With vdW-DF2, we obtain for Ca3Fe2PbO9 [P-3m1] (remark: doubtful: it includes the strain energy of another functional's geometry) a formation energy from the elements of -2.2 eV/atom.